First-principles data

We ran a hydrogen-like model (on r2SCAN+rVV10's band mass) on interstitial Li in hexagonal GeSb4Te7 (space group P-3m1) (remark: a hydrogen-like estimate) and found that its position of the defect's donor level below E$_{CBM}$ is 0.00 eV and its depth of the defect's deepest level from the nearer band edge is 0.00 eV.